DFT results

Task: estimate the HSE result for an As dangling bond (backed by two Ga) with added H near the interface of Al2O3 on As-terminated GaAs(001) (distance from interface 1 0.7 Å, within GaAs, upper (001) face ending in As and adjoining Al₂O₃) (remark: one site in one model).
Answer: total spin moment in charge state 0 0.00 μB

Task: estimate the ωB97M-V/SMD//B3LYP-D4 result for the first intermediate in the aqueous cleavage of the Ge-O bond of Ge(OH)3-OSiH3 (a cluster model of SiGe's oxide) by HF with H3O⁺ (3 further explicit waters, etchant at 1 mol/L, its parts already together, associative path; at this point: adduct).
Answer: Ge-O WBO (bond to leaving group) 0.57, q_IAO(central Ge) 1.77 e, IAO charge q(O) of the leaving atom -0.98 e and Wiberg bond order of the new Ge–F bond 0.48

Q: What does LAK on r2SCAN geometries give for a Zn atom (neighbours O at 1.96, 2.03 and 2.03 Å; H at 1.65 Å; nearest metal Zn at 2.77 Å; 1.65 Å from the defect) at interstitial H (charge -1; as H on metal; nearest metals Zn at 1.6 Å, Zn at 1.8 Å, Zn at 2.6 Å, Ga at 2.9 Å and Zn at 3.2 Å) in amorphous oxide of Ga and Zn in the atomic ratio 1:5 (remark: such values missed their lab check; a learned potential made the glass; usually not the lowest form at this charge)?
A: The ⁶⁷Zn NQCC (C_Q) is 19.1 MHz and the EFG tensor asymmetry is 0.35.

Task: estimate the RPBE-D3//r2SCAN+rVV10 result for HBr adsorbed on bare bixbyite In2O3(111) (coverage 0.56 per nm², intact) (remark: not checked against measurements; at best metastable, as a reacted form is lower in r2SCAN+rVV10).
Answer: adsorption energy, defined as E(adsorbate/surface) − E(surface) − E(free adsorbate) -0.38 eV